Formula  Case  Method  Remark  Harmonic freq. (intensity-weighted avg.) [cm-1]
OH-terminated α-cristobalite SiO2(101) with 4.9 single Si-OH groups per nm²  band of the C-C stretch of CH bonded to two C and Ru (mixed with the bend of CH bonded to two C and Ru; the higher in wavenumber of 2 such; 2 modes per cell) at the reacting site before the step O-Ru(C5H5)(CO)2* + H2O → O-Ru(OH)(CO)2* + CpH (earlier: RuCpEt(CO)2 binds at O-H and loses Et as C2H6), A_cell = 1.6 nm²  DFT (PBEsol)  such values missed their lab check in r2SCAN+rVV10  1355